First-principles data

Compound	Space group	Case	Method	Remark	Conduction-band effective mass [m0]	expt.
antifluorite dimagnesium germanide	Fm-3m, #225	at 2 gigapascals	PBE	-	0.22	Mg2Ge (Fm-3m) at ambient pressure: electron mass = 0.18 m_e (density-of-states)
ordered Rb0.5K0.5H	P4/mmm, #123	-	TPSS	-	0.54	-
hafnium tin oxide (HfSnO4)	Cmmm, #65	(100) in-plane biaxial strain of -0.8%	AM05	-	0.32	-
In4AlN5	C2/m	-2% biaxial strain in the (001) plane	PBEsol	-	0.12	-
4H-ZnS	P63mc	-	mBJ	-	0.27	ZnS (phase not stated): electron mass = 0.28 m_e (at Γ)
rubidium potassium chloride (RbK5Cl6)	C2/m, #12	(100) in-plane biaxial strain of +2.25%	PBE+D3	-	0.46	-
ordered LiTa0.5Nb0.5S3	R3, #146	-	r²SCAN	-	0.54	-
tetragonal bismuthyl bromide	-	under uniaxial strain of +1.5% in the [100] direction, other dimensions fixed	r2SCAN+D4	-	0.36	-
Ge5Si	Imm2, #44	(001) in-plane biaxial strain of +0.75%	GFN1-xTB (tight binding)	doubtful: the gap is so narrow that the bands may be inverted	0.32	-
rock-salt potassium fluoride	-	at 4 gigapascals	r²SCAN	-	0.53	-
ordered CdTe0.5Se0.5	P-4m2, #115	(110) in-plane biaxial strain of -2.4%	mBJ	-	0.15	-
HfSi5N8	Pm, #6	-	AM05	-	0.92	-